Calculated properties

Al₇ScN₈ (space group No. 8), Ba dopant on an Al site (BaAl), ordered compound, not a random alloy, Wyckoff site 2a, 4 × N at d_avg = 1.91 Å
functional: HSE06
remark: a charge may not be stable; a lower state may be missing; the host's gap may be too narrow; not checked against measurements
(3+/2+) charge transition level above the VBM: 0.01 eV
(3+/2+) charge transition level below the CBM: 5.33 eV

bixbyite-phase Y₂O₃ (111) surface after fluorination (3.1 × 10¹⁴ bridging F atoms/cm²), C atom (in C2H5S; bonded to 2 H, C and S) of reacted EtSH (split into C2H5S (on Y) and H (on O)), 0.52 nm⁻² coverage
functional: r2SCAN on r2SCAN+rVV10 geometries
remark: other products may be lower
ground-state Bader charge of C: 0.01 e
QTAIM charge of C in the presence of the core hole, including the hole's charge: -1.05 e
adsorbate Bader electron gain in the core-hole state (overstates charge transfer): 0.18

(100) silicon with a 2×1 dimer reconstruction and every dimer atom singly Cl-terminated, etch step (*Si)2(*SiCl)SiCl + HCl(g) → (*Si)2SiCl2 + *SiHCl (HCl breaking the Si-Si dimer bond; doped with As; As in place of a subsurface Si, two bonds from the site), A_cell = 1.18 nm²
functional: r2SCAN+rVV10
remark: not checked against measurements; a state is metallic, and so sensitive to the k-mesh
energy change on adsorption of the intact reactant (negative if bound): -0.16 eV

Al₂Au (space group No. 225), freestanding NW (wire axis ∥ [110], D = 1.16 nm), 25 atoms per unit cell, composition Al₁₆Au₉
functional: r²SCAN
remark: this method missed its lab check on elements' work functions
workfunction ϕ: 4.29 eV